With PET-OMat, we obtain for tricobalt tetroxide in Cmmm, no. 65 (temperature: 1200) an average linear CTE (300–1200 K, MD with a universal MLIP) of 21.9 ppm/°C and a thermal expansion anisotropy (max − min over the cell axes) from 300 K to 1200 K in MD with a universal interatomic potential of 21.2 ppm/°C.
Calculations on LuPtSn in F$\bar{4}$3m, no. 216 (temperature: 1200) with PET-MAD yield an average linear CTE (300–1200 K, MD with a universal MLIP) of 13.3 ppm/°C and a thermal expansion anisotropy (max − min over the cell axes) from 300 K to 1200 K in MD with a universal interatomic potential of 0.0 ppm/°C.
With PET-MAD, we obtain for magnesium metaborate in I$\bar{4}$, no. 82 (temperature: 1200) an average linear CTE (300–1200 K, MD with a universal MLIP) of 9.4 ppm/°C and a thermal expansion anisotropy (max − min over the cell axes) from 300 K to 1200 K in MD with a universal interatomic potential of 1.2 ppm/°C.